First-principles data

[DFT (LDA)] Fe₃Pt₂Ni₂ [P1̄, No. 2]: average DOS within approximately ±0.4 eV of the Fermi level = 1.133 states/eV per atom, spin polarisation near the Fermi level = -28.83 %, maximum atom-resolved spin moment = 2.709 μB